Ag1 Pd2 Sc2 (1 0 0) surface (space group P4/mbm), thickness t = 11.0 Å by DFT-HSE06 => WF 3.60 eV
NbRh8 (space group I4/mmm), (001) surface, 7.6 Å film by DFT-HSE06 => WF 4.86 eV